crystal; symmetry; case; functional; computed gap between filled and empty levels [eV]
Ga6N4PAs; P3m1; -; WC; 0.000
Bi2Sb2S3; R-3m; neutral S-on-Sb antisite, 28-atom cell; rVV10; 0.000